Calculated properties

r2SCAN meta-GGA run on P in the Mo Σ17 (530)[001] symmetric tilt GB (bcc), solute on the Mo site 2.6 Å away from the interface plane, boundary area of 0.87 nm² per solute atom (remark: this method missed its lab check) finished: solute binding energy relative to a substitutional site in bulk Mo, negative if bound = -1.07 eV